DFT results

| Compound | Symmetry | Case | Method | Remark | Result | measured |
|---|---|---|---|---|---|---|
| V3SnN | No. 221 | - | PET-OMAD-S (machine-learned potential) | - | bulk modulus 200 GPa | - |
| alumina | No. 12 | constrained to the Ga2O3 lattice | evGW0@r2SCAN | - | calculated smallest direct gap 6.843 eV | unstrained Al2O3 (hR10, R-3c): band gap 8.7 eV (ceramic, >99% purity) |
| InAl2P2Bi | Cm | - | DFT-r2SCAN | - | calculated smallest direct gap 0.925 eV | - |
| Ba3Ti2S6 | I4/mmm | -0.5% biaxial strain in the (001) plane | DFT-HSE06 | - | calculated band gap 0.00 eV | - |
| CaZrP2O8 | No. 164 | - | HSE06+BSE | - | binding energy of the lowest direct exciton 0.755 eV; refractive index at 589 nm with excitons 1.836 | - |
| Na3Ca3AsSb2 | No. 189 | - | DFT-PBEsol | - | energy of formation -0.81 eV/atom | - |
| SrAg2GeSi | No. 107 | - | DFT-PBEsol | without LO-TO splitting | top optical phonon 328 cm-1 | - |
| ordered ZnS0.5Se0.25Te0.25 | No. 156 | - | BEEF-vdW | without LO-TO splitting | top optical phonon 311 cm-1 | - |
| SnHfO3 | No. 160 | - | DFT-PBEsol | - | volume 14.1 Å³/atom | - |
| CuGa3As2Se2 | P-4m2 | - | r2SCAN+D4 | - | calculated band gap 0.36 eV | - |
| Ba2ScO3F | No. 129 | - | SevenNet-l3i5+D3(BJ) (machine-learned potential) | without LO-TO splitting | top optical phonon 586 cm-1 | - |
| ordered Rb0.75K0.25CuO | No. 44 | - | DFT-HSE06 | - | calculated band gap 2.46 eV | - |